1. Ba2PdZn2 (space group C2/m): r²SCAN density of electronic states at ε_F 0.60 per eV per atom
2. orthorhombic La3Pd2Si4Zn2 (space group Immm): r²SCAN electron occupation of the 3d subshell per zinc atom 9.9, occupied Zn 3d band center relative to the Fermi level -7.57 eV, electron occupation of the 3p subshell per silicon atom 3.1, occupied Si 3p band center relative to the Fermi level -2.88 eV
3. monoclinic O2V (space group P21/c): r2SCAN+U effective valence band density of states (300 K) 4.2e+19 cm⁻³, energy separation to the next valence band of the same spin 0.11 eV, energy separation between the spin-up and spin-down valence-band maxima 1.95 eV
4. C7H5N4Tl (space group C2/c): r2SCAN+rVV10 electron effective mass m* 4.50 m₀
5. CrMnFe6 (space group R-3m): r²SCAN interband imaginary permittivity ε″ at 3 eV 18, interband imaginary permittivity ε″ at 5 eV 6.9
6. trigonal O6RbSbTe (space group P312): r2SCAN shifted to the HSE06 gap direct optical absorption onset E_onset at 1 μm⁻¹ 5.24 eV, calculated absorption onset energy minus bandgap 0.66 eV, direct optical absorption onset E_onset at 10 μm⁻¹ 5.46 eV, α at 589 nm (direct transitions only) 0.00 per μm, ideal solar cell efficiency η (thickness L = 0.5 μm, direct absorption) 0.0 %
7. cubic NSm (space group Fm-3m): r²SCAN avg. Bader vol. (Sm) 16.2 Å^3, avg. Bader vol. (N) 16.0 Å^3
8. monoclinic Ag7Pt5 (space group Pm): r²SCAN DOS at the Fermi level (SOC included) 0.42 per eV per atom
9. tetragonal SbTm3 (space group P42/n): r2SCAN+rVV10 electric field gradient (EFG) V_zz at antimony nuclei -2.80 ×10²¹ V/m², Sb-site field-gradient asymmetry parameter 0.30, absolute value of eQV_zz/h at the antimony nucleus 36.8 MHz, maximum antimony nuclear quadrupole resonance (NQR) frequency 10.9 MHz
10. GaPSe2S2 (space group P1): r2SCAN+rVV10 shifted to the HSE06 gap RI (long-wavelength limit) 2.49, ε_inf 6.18, refractive index at a wavelength of 589 nm 2.63, birefringence in the long-wavelength limit 0.093, birefringence at 589 nm 0.106, Abbe coefficient 13
11. trigonal CrEu6S14Si2 (space group P3): r²SCAN PDOS(E_F) of europium 5d orbitals per eV per atom of Eu 0.081, PDOS(E_F) of europium 4f orbitals per eV per atom of Eu 2.34, PDOS(E_F) of chromium 3d orbitals per eV per atom of Cr 0.58, PDOS(E_F) of silicon 3p orbitals per eV per atom of Si 0.009, PDOS(E_F) of sulfur 3p orbitals per eV per atom of S 0.31
12. monoclinic CeLaSe4Tl2 (space group P2/m): r2SCAN+rVV10 magnetic polarization J 0.046 T
13. KPb2YI8 (space group P2/m): r2SCAN+rVV10 volume per atom 43.8 A^3/atom
14. rhombohedral CsKO (space group R3m): HSE calculated bandgap energy 2.55 eV
15. orthorhombic Hf3Se (space group Cmcm): r²SCAN density of electronic states at ε_F 0.55 per eV per atom
16. monoclinic Cs2S14Sn (space group P21/c): r2SCAN+rVV10 electric field gradient (EFG) V_zz at tin nuclei -1.39 ×10²¹ V/m², Sn-site field-gradient asymmetry parameter 0.98
17. RbTlBeBr4 (space group P21/m): HSE calculated bandgap energy 5.10 eV
18. orthorhombic Ba2InMnTe5 (space group Cmc21): r2SCAN+rVV10 absolute value of eQV_zz/h at the indium nucleus 163 MHz, maximum indium nuclear quadrupole resonance (NQR) frequency 26.8 MHz
19. monoclinic FO2W (space group Pc): r2SCAN+U compression modulus 73 GPa
20. monoclinic C32H32N2O3 (space group C2): r2SCAN+rVV10 hole effective mass along b 7.4 m₀, hole effective mass at 20° from the c axis 28 m₀, effective mass of holes at 20° to the bc-plane normal 33 m₀
21. monoclinic F6Sn2Zn (space group P21/c): r²SCAN volume per atom 18.2 A^3/atom
22. Y3Te2S2 (space group C2/m): r2SCAN+rVV10 L* 56, color coordinate a* -7, CIELAB b* -3, colour coordinate C* (CIELAB) 8
23. tetragonal Ag6BaP2 (space group P4/mmm): r²SCAN formation energy per atom -0.28 eV atom⁻¹
24. orthorhombic NiO4S (space group Pmn21): r2SCAN+U NN S–O separation 1.45 Å, NN Ni–O separation 2.05 Å
25. orthorhombic AgLa2O (space group Cmcm): r²SCAN electron occupation of the 5d subshell per lanthanum atom 1.9, occupied La 5d band center relative to the Fermi level -2.07 eV, electron occupation of the 4f subshell per lanthanum atom 0.2, occupied La 4f band center relative to the Fermi level -2.21 eV, electron occupation of the 4d subshell per silver atom 9.7, occupied Ag 4d band center relative to the Fermi level -5.10 eV
26. monoclinic IMgS2Sb (space group C2/m): HSE calculated minimum direct energy gap 2.04 eV, calculated SOC-corrected band gap 1.85 eV, calculated direct gap E_g,dir with spin-orbit coupling included 1.87 eV
27. orthorhombic BiCr2O8Y (space group F222): r2SCAN+U magnitude of the Cr spin magnetic moment with spin-orbit coupling 0.82 μB, net μ_spin (SOC) 1.99 μB per formula unit
28. RbAc(SeO3)2 (space group Cc): r²SCAN avg. Bader vol. (Rb) 27.1 Å^3, avg. Bader vol. (Ac) 21.7 Å^3, avg. Bader vol. (Se) 16.5 Å^3, avg. Bader vol. (O) 17.6 Å^3
29. CrTeBr (space group P3m1): HSE calculated minimum direct energy gap 2.23 eV, calculated SOC-corrected band gap 0.77 eV
30. orthorhombic Al5Cu5Sc2 (space group Pmmm): r²SCAN R(450 nm) 52 %, R(550 nm) 52 %, R(633 nm) 53 %, R(650 nm) 53 %
31. monoclinic CoCuF5 (space group C2/c): r2SCAN+U formation energy per atom -2.00 eV atom⁻¹
32. orthorhombic AuNaSe3Th (space group Cmcm): r2SCAN+rVV10 effective electron mass in the a direction 0.23 m₀, effective mass of electrons along the crystallographic b axis 0.26 m₀, effective electron mass in the c direction 0.34 m₀